HSE predicts that V3O2(BO3) [P21212] has a formation energy of -2.65 eV per atom.
r²SCAN+rVV10 predicts that Al$_{3}$SbI$_{6}$ [P2$_{1}$] has a formation energy of -0.61 eV per atom.
r²SCAN gives BaZnGeO4 [P1] a formation energy of -2.25 eV per atom.
r²SCAN+rVV10 predicts that Ag$_{2}$SnSe$_{2}$S [Cmc2$_{1}$] has a formation energy of -0.27 eV per atom.
r²SCAN predicts that Pb$_{15}$TcO$_{16}$ [I4mm] has a formation energy of -1.20 eV per atom.
r²SCAN predicts that Ti$_{2}$Fe$_{2}$CoGa [P$\bar{3}$m1] has a formation energy of -0.30 eV per atom.
r²SCAN+rVV10 predicts that Y$_{2}$Ge$_{3}$Te$_{6}$ [C2/m] has a formation energy of -0.72 eV per atom.
r²SCAN gives Ta$_{2}$TeO$_{8}$ [P2$_{1}$/c] a formation energy of -2.30 eV per atom.
r²SCAN+rVV10 gives Mg$_{3}$In$_{2}$Sn$_{3}$As$_{8}$ [P$\bar{4}$2m] a formation energy of -0.34 eV per atom.
DFT-LDA gives Sc$_{7}$WN$_{9}$ [R3] a formation energy of -1.95 eV per atom.
r²SCAN+rVV10 predicts that Ir$_{2}$N [P6$_{3}$/mmc] has a formation energy of 0.96 eV per atom.
r²SCAN gives V$_{6}$B$_{12}$H [P$\bar{6}$2m] (non-spin-polarized) a formation energy of -0.62 eV per atom.
r²SCAN predicts that ThTaN$_{3}$ [Pm$\bar{3}$m] has a formation energy of -1.49 eV per atom.
GGA-PBEsol gives NiRhAl$_{2}$ [Fm$\bar{3}$m] a formation energy of -0.82 eV per atom.
r²SCAN gives Na2AlF5 [Cmcm] a formation energy of -3.44 eV per atom.
PBE0 predicts that TlNbO$_{4}$ [P2/c] has a formation energy of -1.90 eV per atom.